Calculated properties

Task: estimate the r²SCAN result for an O atom (neighbours In at 2.08 Å (which has 5 O), In at 2.18 Å (5 O), In at 2.25 Å (4 O), In at 2.37 Å (5 O); 2.96 Å from the defect) at an O vacancy holding one H (charge +1; as H on metal; the missing O was bonded to 2 In and 1 Ga; nearest metals In at 1.8 Å, In at 2.2 Å, Ga at 2.8 Å, In at 3.2 Å and In at 3.6 Å) in amorphous In-Ga-Zn oxide (In:Ga:Zn = 10:1:1) (remark: such values missed their lab check; a learned potential made the glass).
Answer: C_Q(¹⁷O) 2.10 MHz and EFG tensor asymmetry 0.44

Q: What does r²SCAN give for one impact of a neutral 15 eV Ar atom on reconstructed β-Si$_{3}$N$_{4}$(0001) surface, free of adsorbates (along the surface normal, aimed 0.1 Å off the outermost atom (N), line of flight 0.10 Å from N at the top and 1.47 Å from Si 0.6 Å down from the top, substrate at 0 K, at maximum projectile force) (remark: not checked against measurements; one trajectory, not a mean)?
A: The potential energy with respect to the substrate at rest and the projectile at infinite separation is 5.98 eV.

Q: What does optB88-vdW//rev-vdW-DF2 give for Si3H8 adsorbed on Si-terminated C54-TiSi2(111) precovered with 10.3 CH3 per nm² (1.36 nm² cell) (remark: the same calculation in rev-vdW-DF2 missed its lab check on clean surfaces; the surface itself rearranges; it may split as it lands; an adsorbed state may be short-lived; the layer has a lower arrangement that the search missed; may include a further rebuilding of the surface; it binds differently on the clean surface)?
A: The adsorption energy penalty vs. the clean surface (positive = weaker binding) is 0.08 eV.

Q: What does PBEsol on r2SCAN geometries give for interstitial Y in amorphous ZrB$_{2}$ (starting positions at the largest voids, after relaxation, mean over sites) (remark: the same calculation in r2SCAN missed its lab check; a learned potential made the glass; the glass settled further at some sites; single hops understate the barrier to diffusion)?
A: The min E$_{m}$ (single hop) is 2.64 eV and the transition-state solution energy for the easiest hop, relative to bulk yttrium is 3.91 eV.

Q: What does r2SCAN on HSE06 geometries give for cobalt substituting for tin in rutile SnO$_{2}$ (space group No. 136) (charge -1, spin 2, about D2h symmetry, nucleus: O with 1 Co at 2.01 Å and 2 Sn at 2.05 Å, 2.01 Å from the atom with the most spin, mean of 2 alike)?
A: The ¹⁷O C$_{Q}$ is 5.94 MHz and the Voronoi atomic spin population ρ is 0.138 electrons.

Task: estimate the HSE06 result for Mn on Ti's site in rutile TiO2 (space group P42/mnm) (charge 0, spin 3/2, about D2h symmetry, nucleus: Ti with 6 O at 1.93 to 1.99 Å, 2.93 Å from the atom with the most spin, mean of 2 alike) (remark: hardly checked against measurements for such a metal).
Answer: ⁴⁷Ti isotropic hyperfine coupling constant -2.06 MHz and ⁴⁷Ti anisotropic hyperfine coupling b (A∥ = a + 2b) -0.28 MHz

Q: What does PBEsol on rescaled r2SCAN geometries give for O$_{\mathrm{i}}$ diffusion in hexagonal TaB$_{2}$ (space group No. 191) (remark: not checked against measurements; the real crystal is probably full of vacancies, unlike this ideal one; a lower path may have been missed)?
A: The 3D migration energy barrier E$_{m}$ without zero-point correction is 1.07 eV and the migration energy E$_{m}$ for three-dimensional diffusion including r2SCAN ZPE is 1.03 eV.

Task: estimate the transition-state theory with Eckart tunneling on ωB97M-V//ωB97X-D3(BJ) result for the protonolysis reaction TiBr$_{4}$(g) + CH$_{3}$CH$_{2}$OH(g) → Ti(CH$_{3}$CH$_{2}$O)Br$_{3}$(g) + HBr(g) (remark: this method missed its lab check on rates).
Answer: log10 of the reaction efficiency k/k$_{coll}$ at 100 °C in the high-pressure limit -7.1, log10 of the reaction efficiency k/k$_{coll}$ at 200 °C in the high-pressure limit -6.7, log10 of the reaction efficiency k/k$_{coll}$ at 300 °C in the high-pressure limit -6.4 and log10 of the reaction efficiency k/k$_{coll}$ at 400 °C in the high-pressure limit -6.1